Calculated properties

CaAl2C2 (P-3m1) was studied in optPBE-vdW, where its E_form equals -0.4 eV atom⁻¹. ordered Ge0.25Si0.75 (P3m1) was studied in r2SCAN meta-GGA, where its theoretical lowest direct band-gap energy E_dir equals 1.011 eV. Within r2SCAN meta-GGA, PdIn2 (Fm-3m) is found to have an E_form of -0.5 eV atom⁻¹. ScAg3As2O8 (C2/m) (+1% uniaxial strain along [010]) was studied in r2SCAN meta-GGA, where its a-axis length equals 9.048 angstrom, its cell length b equals 5.792 angstrom, its unit-cell parameter c equals 7.187 angstrom, its ρ equals 5.716 g/cm³, its average nearest-neighbor distance equals 1.836 angstrom and its minimum first-shell distance around Sc equals 2.098 angstrom. Within r2SCAN meta-GGA, Ti5Cu (Cmmm) (remark: without LO-TO splitting) is found to have a highest Γ-point phonon frequency of 268 cm⁻¹. Within HSE06 hybrid DFT, MgLiCuSnS4 (I-4) is found to have an E_form of -1.0 eV atom⁻¹. Within GGA-PBEsol, ordered MgSe0.5Te0.5 (R-3m) (+1% [1-100] uniaxial strain, lateral dimensions fixed) (remark: without LO-TO splitting) is found to have a highest Γ-point phonon frequency of 299 cm⁻¹. Within r2SCAN meta-GGA, Li2MgSnSe4 (I-4) is found to have an E_form of -1.1 eV atom⁻¹. Within GGA-PBEsol, Zr2InS4 (P2/m) is found to have a bulk elastic modulus of 39 GPa. Within WC, Si2GeSn (R3m) (at 4 GPa) is found to have an atomic volume of 23 A^3/atom. Within GGA-PBEsol, CaAg4P2 (Cmmm) (+0.8% biaxial strain parallel to (001)) (remark: without LO-TO splitting) is found to have a highest Γ-point phonon frequency of 391 cm⁻¹. YZrCd2 (P4/mmm) was studied in HSE06 hybrid DFT, where its density of states N(E) averaged over approximately E_F ± 0.4 eV equals 0.639 states/eV per atom and its maximum zone-centre phonon frequency ω_max of the modelled cell equals 175.5 cm⁻¹.